[DFT-r2SCAN] Mo-for-Si substitution at the CSL interface of tetragonal MoSi2(110) and WC-type TaN(0001) (Ta-terminated), antisite coverage of 1 per 0.71 nm², lattice matching 4:9 (surface cells), θ = 0.1°, ε(TaN) = 2.8%, 2.5% (remark: this method missed its lab check; an idealized interface, with no sites tried inside the TaN; the host has moments that may be an artifact; the conductor would break within itself first): Rice–Wang change in the work of separation per antisite atom on the TaN fracture surface (negative if embrittling) = 0.97 eV, ΔW_sep, antisite on the TaN fracture surface, per unit area = 0.22 J/m2
[RPBE] Si-for-Ni substitution at the coincidence interface of Ta-terminated TaN(0001) (WC structure type) on Pnma NiSi(010), antisite coverage of 1 per 1.42 nm², lattice matching 5:19 (surface cells), θ = 7.4°, ε(TaN) = 3.5%, -3% (remark: the same calculation in r2SCAN missed its lab check; an idealized interface, with no sites tried inside the TaN; the conductor would break within itself first): Rice–Wang change in the work of separation per antisite atom on the TaN fracture surface (negative if embrittling) = -0.30 eV
[RPBE] Al substituting for Cu at the coincidence interface of Al-terminated θ-CuAl2(001) with Ta-terminated WC-type TaN(0001), antisite coverage of 1 per 1.08 nm², lattice matching 3:15 (surface cells), θ = 15°, ε(TaN) = 0.1%, -3.7% (remark: the same calculation in r2SCAN missed its lab check; an idealized interface, with no sites tried inside the TaN; the fracture surfaces are metastable; may depend strongly on the coverage; the conductor would break within itself first): Rice–Wang change in the work of separation per antisite atom on the CuAl2 fracture surface (negative if embrittling) = -0.45 eV